Calculated properties

When O vacancy near the amorphous HfO2/amorphous InGa3Zn2O8 interface (0.7 Å into the amorphous InGa3Zn2O8 from interface 2, total charge +1, reaction: H in the O vacancy → the vacancy + H on a nearby anion) is calculated with HISS (remark: one path at one site in one model; may include a change elsewhere in the stack; not checked against measurements), the activation energy of the forward reaction is 1.31 eV.
When a Si dangling bond (backed by two C and one N) near the interface of nitrided SiO2 on 4H-SiC(11-20) (0.6 Å into the 4H-SiC from interface 2, total charge -1, reaction: Si-H + H in a bond of the channel → bare Si + H2) is calculated with DFT-r2SCAN (remark: one path at one site in one model; the bonds that change differ from those named; the same calculation in HSE06 missed its lab check), the activation energy of the forward reaction is 1.53 eV, the reverse energy barrier is 0.52 eV and the ΔE_rxn is 1.01 eV.
We ran DFT-HSE06 on a threefold-coordinated Si atom with one dangling bond and three N neighbours, near the interface between Si3N4 and the polar faces of GaN (1.0 Å into the amorphous Si3N4 from interface 2, the N face, (000-1), of GaN against Si3N4, total charge 0, reaction: Si-H + H′2 → Si-H′ + HH′) (remark: one path at one site in one model; not checked against measurements) and found that its activation energy of the forward reaction is 1.82 eV, its reverse energy barrier is 2.49 eV and its ΔE_rxn is -0.68 eV.
We ran RPBE on a Si dangling bond (backed by three Si, a centre of the Pb family) near the interface of SiO2/Si(110) (0.9 Å into the Si from interface 1, total charge 0, reaction: Si• + NH3 → Si-NH2 + H) (remark: one path at one site in one model; the released atom ends up bonded, not free; an end point may not be fully relaxed; more than one step, with one saddle converged; the path dips below its start; not checked against measurements) and found that its activation energy of the forward reaction is 0.63 eV.
When silicon dangling bond with two Si neighbors and one O neighbor, near the interface between Si(001) and HfSiO4 (0.6 Å into the Si from interface 2, the lower (001) face of Si against HfSiO4, total charge 0, reaction: Si• + H2 → Si-H + H) is calculated with DFT-r2SCAN (remark: one path at one site in one model; the released atom ends up bonded, not free; the same calculation in HSE06 missed its lab check), the activation energy of the forward reaction is 0.74 eV, the reverse energy barrier is 1.09 eV and the ΔE_rxn is -0.36 eV.
We ran DFT-r2SCAN on O vacancy near the amorphous HfO2/amorphous In3GaZn2O8 interface (0.1 Å into the amorphous HfO2 from interface 1, total charge +2, reaction: H in the O vacancy + H on a nearby anion → the vacancy + H2) (remark: one path at one site in one model; not checked against measurements) and found that its activation energy of the forward reaction is 0.46 eV.
We ran DFT-r2SCAN on O vacancy near the amorphous Al2O3/amorphous InGaZnO4 interface (2.0 Å into the amorphous Al2O3 from interface 2, total charge +2, reaction: H in the O vacancy + H on a nearby anion → the vacancy + H2) (remark: one path at one site in one model; may include a change elsewhere in the stack; an end point may not be fully relaxed; the reactants have a lower arrangement; not checked against measurements) and found that its activation energy of the forward reaction is 0.21 eV and its ΔE_rxn is -0.54 eV.
When V_O defect in the interface region of Al2O3 on Si(001) (0.2 Å into the amorphous Al2O3 from interface 1, the upper (001) face of Si against Al2O3, total charge 0, reaction: among the atoms of the O vacancy + H2, a step that breaks Si-Si, Al-O, O-Al, O-Al and H-H and forms Si-H, Si-H, Si-H and Al-H) is calculated with RPBE (remark: one path at one site in one model; a more direct path may be much lower; not checked against measurements), the activation energy of the forward reaction is 1.70 eV and the reverse energy barrier is 1.08 eV.
We ran HISS on silicon dangling bond with two Si neighbors and one O neighbor, near the interface between Si(001) and HfO2 (0.4 Å into the Si from interface 1, the upper (001) face of Si against HfO2, total charge 0, reaction: Si• + HF → Si-F + H) (remark: one path at one site in one model; the released atom ends up bonded, not free; an end point may not be fully relaxed; more than one step, with one saddle converged; the path dips below its start; the reactants have a lower arrangement; not checked against measurements) and found that its activation energy of the forward reaction is 0.23 eV.
When an N vacancy near the interface of Si2N2O on Si(001) (1.4 Å into the amorphous Si2N2O from interface 1, total charge +2, reaction: H in the N vacancy → the vacancy + H on a nearby anion) is calculated with HISS (remark: one path at one site in one model; not checked against measurements), the activation energy of the forward reaction is 1.76 eV.
We ran DFT-r2SCAN on a regular O atom near the interface of amorphous HfO2 on amorphous InGaZn4O7 (1.0 Å into the amorphous HfO2 from interface 1, total charge +1, reaction: O-H → H on another O, sought towards the channel's middle) (remark: one path at one site in one model; not checked against measurements) and found that its activation energy of the forward reaction is 0.24 eV, its reverse energy barrier is 0.33 eV and its ΔE_rxn is -0.09 eV.
When a vacant oxygen site near the boundary between amorphous SiO2 and the (-201) face of β-phase Ga2O3 (1.0 Å into the β-Ga2O3 from interface 1, total charge +1, reaction: H in the O vacancy → the vacancy + H on a nearby anion) is calculated with DFT-HSE06 (remark: one path at one site in one model; not checked against measurements), the activation energy of the forward reaction is 1.71 eV, the reverse energy barrier is 2.52 eV and the ΔE_rxn is -0.81 eV.
We ran DFT-HSE06 on a regular O atom near the interface of amorphous Al2O3 on β-Ga2O3(-201) (3.4 Å into the amorphous Al2O3 from interface 1, total charge +1, reaction: O-H → H on another O, sought towards the channel's middle) (remark: one path at one site in one model; the reactants have a lower arrangement; not checked against measurements) and found that its activation energy of the forward reaction is 0.24 eV and its ΔE_rxn is 0.17 eV.
We ran DFT-r2SCAN on an O vacancy near the interface of amorphous Al2O3 on amorphous In3GaZn2O8 (0.6 Å into the amorphous In3GaZn2O8 from interface 2, total charge +1, reaction: H in the O vacancy → the vacancy + H on a nearby anion) (remark: one path at one site in one model; not checked against measurements) and found that its activation energy of the forward reaction is 1.51 eV.
We ran DFT-HSE06 on regular Hf–O bond near the interface between amorphous In2O3 and amorphous HfO2 on top of it (1.5 Å into the amorphous HfO2 from interface 2, total charge 0, reaction: Hf-O + H2O → Hf-OH + H-O) (remark: one path at one site in one model; the bonds that change differ from those named; not checked against measurements) and found that its activation energy of the forward reaction is 0.86 eV, its reverse energy barrier is 0.30 eV and its ΔE_rxn is 0.56 eV.
We ran HISS on V_O near the interface of m-ZrO2 (001) over amorphous SiO2 (0.2 Å into the monoclinic ZrO2 from interface 1, total charge +1, reaction: H in the O vacancy → the vacancy + H on a nearby anion) (remark: one path at one site in one model; a route with other bond changes is lower; not checked against measurements) and found that its activation energy of the forward reaction is 2.67 eV and its reverse energy barrier is 0.72 eV.
We ran HISS on a regular Si-O bond near the interface of HfO2/SiO2 on Si0.75Ge0.25(001) strained to Si (0.5 Å into the amorphous SiO2 from interface 1, the upper (001) face of Si0.75Ge0.25 against SiO2, total charge 0, reaction: Si-O + H2 → Si-H + H-O) (remark: one path at one site in one model; may include a change elsewhere in the stack; the reactants have a lower arrangement; not checked against measurements) and found that its activation energy of the forward reaction is 2.00 eV and its ΔE_rxn is 0.78 eV.
When O vacancy near the amorphous ZrO2/amorphous Al2O3 interface (0.1 Å into the amorphous Al2O3 from interface 1, total charge 0, reaction: the O vacancy + H2 → 2 H on its cations) is calculated with DFT-HSE06 (remark: one path at one site in one model; the start was held apart, and is no minimum; the H2 is bound to the site; a doubtful saddle; no saddle lies above both ends; not checked against measurements), the activation energy of the forward reaction is 0.00 eV.
We ran DFT-HSE06 on a Si dangling bond (backed by two Si and one Ge, a model of the Pb1 centre) near the interface of SiO2 on Si0.5Ge0.5(001) pseudomorphic to Si (1.0 Å into the Si0.5Ge0.5 from interface 1, total charge 0, reaction: Si-H → bare Si + H in a nearby bond) (remark: one path at one site in one model; this method missed its lab check) and found that its activation energy of the forward reaction is 2.65 eV, its reverse energy barrier is 0.67 eV and its ΔE_rxn is 1.98 eV.
We ran DFT-r2SCAN on an O vacancy near the interface of orthorhombic Hf0.5Zr0.5O2(100) on amorphous SiO2 (0.3 Å into the orthorhombic Hf0.5Zr0.5O2 from interface 1, total charge 0, reaction: the O vacancy + H2 → 2 H on its cations) (remark: one path at one site in one model; the bonds that change differ from those named; the reactants have a lower arrangement; not checked against measurements) and found that its activation energy of the forward reaction is 0.89 eV and its ΔE_rxn is -0.83 eV.
When an O vacancy near the interface of SiO2 on the polar faces of GaN (0.7 Å into the amorphous SiO2 from interface 1, the Ga face, (0001), of GaN against SiO2, total charge +1, reaction: H in the O vacancy → the vacancy + H on a nearby anion) is calculated with DFT-r2SCAN (remark: one path at one site in one model; not checked against measurements), the activation energy of the forward reaction is 2.25 eV, the reverse energy barrier is 1.58 eV and the ΔE_rxn is 0.67 eV.
We ran LC-ωPBE on a Si dangling bond (backed by two Si and one O) near the interface of Hf0.5Zr0.5O2/SiO2 on Si(001) (0.5 Å into the Si from interface 4, the lower (001) face of Si against SiO2, total charge 0, reaction: Si• + H2 → Si-H + H) (remark: one path at one site in one model; the released atom ends up bonded, not free; the same calculation in HSE06 missed its lab check) and found that its activation energy of the forward reaction is 0.94 eV, its reverse energy barrier is 1.46 eV and its ΔE_rxn is -0.52 eV.
We ran DFT-HSE06 on O vacancy near the amorphous Al2O3/amorphous InGa3Zn2O8 interface (1.9 Å into the amorphous Al2O3 from interface 2, total charge +2, reaction: H in the O vacancy + H on a nearby anion → the vacancy + H2) (remark: one path at one site in one model; not checked against measurements) and found that its activation energy of the forward reaction is 1.11 eV, its reverse energy barrier is 0.57 eV and its ΔE_rxn is 0.54 eV.
We ran DFT-r2SCAN on a threefold-coordinated Si atom with one dangling bond and three N neighbours, near the interface between Si3N4 and the polar faces of Al0.25Ga0.75N (1.0 Å into the amorphous Si3N4 from interface 2, the N face, (000-1), of Al0.25Ga0.75N against Si3N4, total charge 0, reaction: Si-H → bare Si + H on a nearby anion) (remark: one path at one site in one model; a route with other bond changes is lower; not checked against measurements) and found that its activation energy of the forward reaction is 2.80 eV and its reverse energy barrier is 1.20 eV.